First-principles data

crystal  system  theory  remark  result
reduced-density amorphous InGaZnO4 (ρ = 5.24 g cm⁻³)  Zn atom (bonded to 3 O and 1 H; to 4 O without the defect; 1.74 Å from the defect) at an O vacancy holding one H (charge +1; as H on metal; the missing O was bonded to 1 Ga and 2 Zn; nearest metals Ga at 1.9 Å, Zn at 2.1 Å, Zn at 2.2 Å, Zn at 3.0 Å and Ga at 3.0 Å)  LAK on r²SCAN geometries  such values missed their lab check; a learned potential made the glass; includes a lasting rearrangement of the glass  QCC C_Q for Zn-67 -25.9 MHz
wurtzite AlN:O with 6.25% anion-site substitution and 2.08% of cation sites vacant for charge compensation  (0001) film at -2% biaxial strain, Al47N45O3 cell, single domain  r²SCAN+rVV10  this method missed its lab check  d33,f along the film normal 2.70 pm/V